Within DFT-HSE06, a neutral Ga vacancy (site 8 of 8) in In2Ga8P5Sb5 [Cm] (40-atom cell) is found to have a theoretical energy gap between occupied and unoccupied states of 0.000 eV.

Within DFT (LDA), Sn2Ge5Si [Pmm2, no. 25] is found to have a theoretical energy gap between occupied and unoccupied states of 0.000 eV.

Within HSE06+D3(BJ), C substituting for In in beta-InSe [P63/mmc] (1 in 16) is found to have a theoretical energy gap between occupied and unoccupied states of 0.000 eV.

The point defect Y_Hf in MnHfF6 [Fm-3m, no. 225] (1 in 4) was studied in DFT-HSE06 (remark: doubtful: the cell's symmetry or starting geometry may have kept it from a lower structure), where its theoretical energy gap between occupied and unoccupied states equals 0.000 eV.

The point defect As_Ge (site 8 of 12) in SnGe6Si [P3m1, no. 156] (1 in 36) was studied in DFT-HSE06, where its theoretical energy gap between occupied and unoccupied states equals 0.000 eV.

Ce substituting for W in 2H-WTe2 [P63/mmc] (1 in 8) was studied in DFT-r2SCAN, where its theoretical energy gap between occupied and unoccupied states equals 0.050 eV.

The neutral point defect Va_Si (site 4 of 4) in Ge3Si7 [I-4m2, no. 119] (50-atom cell) was studied in DFT (LDA), where its theoretical energy gap between occupied and unoccupied states equals 0.000 eV.

Within HSE12, the point defect Cl_O in scheelite gadolinium vanadate (1 in 16) is found to have a theoretical energy gap between occupied and unoccupied states of 3.437 eV, a M_tot per cell of 29 Bohr magnetons and a maximum atom-resolved spin moment of 6.950 Bohr magnetons.

The point defect Zr_Hf (site 1 of 3) in Hf5RuZn4 [P4/mmm, no. 123] (1 in 20) was studied in DFT-HSE06, where its theoretical energy gap between occupied and unoccupied states equals 0.000 eV.

Within r²SCAN0, the neutral point defect Va_Nb in La3NbO7 [Cmcm, no. 63] (44-atom cell) is found to have a theoretical energy gap between occupied and unoccupied states of 0.000 eV, a M_tot per cell of 5 Bohr magnetons and a maximum atom-resolved spin moment of 0.897 Bohr magnetons.

Within BLYP, SrSn2 [P-3m1, no. 164] is found to have a theoretical energy gap between occupied and unoccupied states of 0.000 eV.

A neutral P-on-As antisite (site 1 of 2) in Ga7PAs2Sb4 [Imm2] (28-atom cell) was studied in vdW-DF-C09, where its theoretical energy gap between occupied and unoccupied states equals 0.048 eV.